With DFT-PBEsol, we obtain for In2AlGaS4 (C2) a mean atomic volume of 23.3 Å³/atom. With SOGGA, we obtain for HfV2TaC4 (hafnium vanadium tantalum carbide) (Pmm2) (at the lattice parameters of TiV2TaC4) a N(E) within ~0.2 eV of E_F of 0.390 states/eV per atom. Calculations on ZnSnCl6 (R-3) with DFT (LDA) yield a single-crystal elastic constant C13 of 31.62 GPa, a single-crystal elastic constant C33 of 85.57 GPa, a single-crystal elastic constant C44 of 26.62 GPa, a Poisson's ratio (Hill) of 0.273, a polycrystalline P-wave velocity of 4.369 km/s and a polycrystalline transverse sound velocity of 2.440 km/s. With MS0, we obtain for PdIn2 (I4/mcm) (+0.8% biaxial strain in the (100) plane) a N(E) within ~0.2 eV of E_F of 0.360 states/eV per atom. With PET-OMAD-S (machine-learned potential), we obtain for HfZrPtTe5S (Cm) (remark: doubtful: it includes the strain energy of another functional's geometry) a formation energy from the elements of -0.69 eV atom⁻¹. With MACE-MPA-0 (machine-learned potential), we obtain for LiLaAg2P2 (lithium lanthanum silver phosphide) (P-3m1) a mean atomic volume of 19.0 Å³/atom. With DFT-r2SCAN, we obtain for Ga7P4Sb3 (R3m) a formation energy from the elements of -0.31 eV atom⁻¹. With evGW@r²SCAN, we obtain for GaPOS3 (P1) (under uniaxial strain of +1.2% in the [001] direction) a calculated minimum direct band gap of 5.512 eV. With DFT-HSE06, we obtain for Cu2MgSiS2Te2 (Fmm2) a highest phonon frequency at q = 0 for the cell used in the calculation of 453.2 cm^-1. With PET-OMAD-S (machine-learned potential), we obtain for CaZnGa intermetallic (P63/mmc) a lowest zone-centre optic mode frequency (negative when imaginary) of 26.12 cm^-1. Calculations on CuH4WNS4 (I-4) with rVV10 (remark: without LO-TO splitting) yield a highest Γ-point phonon frequency of 3259 cm^-1. With OFR2, we obtain for Ta3Ru intermetallic (Pm-3n) (at the lattice parameters of Mo3Ru) a N(E) within ~0.2 eV of E_F of 0.581 states/eV per atom.